compound  space group  case  theory  result
B2 IrAl  -  -  v2-sregTM  D(E) averaged from about 0.4 eV below to about 0.4 eV above EF 0.326 states/eV per atom
Co1 Fe1 Ru4 Sc6  Pmmm, no. 47  superlattice with 1/1 periodicity  PBEsol  D(E) averaged from about 0.4 eV below to about 0.4 eV above EF 0.885 states/eV per atom; spin polarization around the Fermi energy -25.71 %; largest atomic spin magnetic moment 1.872 μ_B